Simulation summary

* the reaction 1/2 [RhCl(CO)2]2(g) + 1/6 (CH3)2NNH2(g) → Rh(s) + 1/3 HCN(g) + 2 CO(g) + HCl(g): r²SCAN+rVV10//rev-vdW-DF2 (remark: this method missed its lab check, putting depositions too far uphill) ZPE-uncorrected reaction energy (electronic energies only) 2.32 eV, reaction free energy at 200 °C with each gas at 1 bar 0.29 eV, reaction free energy at 300 °C with each gas at 1 bar -0.09 eV, reaction free energy at 400 °C with each gas at 1 bar -0.46 eV
* gaseous c-C4H2F4, name: 3,3,4,4-tetrafluorocyclobutene: r²SCAN-D4//ωB97X-D3(BJ) (remark: not checked against measurements) adiabatic ionization energy (AIE) including structural rearrangement of the cation 9.99 eV, negative-ion vertical detachment energy 0.95 eV
* gaseous MgCl(NHtBu), name: (tert-butylamido)chloromagnesium: ωB97X-D3(BJ) Mg–Cl distance 2.187 angstrom, Mg–N distance 1.883 angstrom, chlorine–magnesium–nitrogen angle 177 deg
* GaN (P63mc), wurtzite structure, in biaxial tension in (0001), equal strains in the plane, free along its normal: HSE06 on r²SCAN geometries (remark: not checked against measurements) biaxial σ_ideal (est. at r2SCAN peak strain) 33.2 GPa
* gas-phase dissociative ionization e⁻ + ZnH(NEt2) → Zn(NEt2) + H⁺ + 2 e⁻: ωB97M-V//ωB97X-D3(BJ) (remark: not checked against measurements) thermochemical threshold at 0 K 17.00 eV
* the aqueous cleavage of the Ge-H bond of GeH3-H by HF, 3 further explicit waters, etchant at 1 mol/L, an alternative to the lowest path found, associative path: ωB97M-V/SMD//B3LYP-D4 (remark: this method missed its lab check; ωB97M-V's barriers for Ge and SiGe are far above those from measured etch rates) Gibbs free energy barrier at 25 °C (largest rise from the reactants or any preceding minimum) 146.5 kJ mol⁻¹
* the reaction IrH(PF3)3* → Ir(PF3)3* + H* on Ir(111): rev-vdW-DF2 (remark: this method puts whole depositions too far uphill) reaction energy with each species adsorbed separately -0.27 eV
* SiF4 adsorbate on non-crystalline SiO2 with an areal density of 4.1 Si-CH3 groups per nm², associative (non-dissociative) adsorption at 0.69 nm⁻²: RPBE-D3//r²SCAN+rVV10 (remark: not checked against measurements; one small patch, and a learned potential made the glass) ΔE_ads (negative means binding) -0.32 eV